Simulation summary

According to r²SCAN+D4, WTeS (P6$_{3}$mc) has a net magnetization of 0.00 Bohr magnetons per atom. At the DFT-r2SCAN level, KPdS2 (C2/m) shows a net magnetization of 0.00 Bohr magnetons per atom. According to DFT-r2SCAN, La$_{3}$Ga$_{4}$Cl (I4/mcm) has a net magnetization of 0.00 Bohr magnetons per atom. At the DFT-r2SCAN level, RbMn$_{2}$P$_{2}$H (C2/m) shows a net magnetization of 0.00 Bohr magnetons per atom.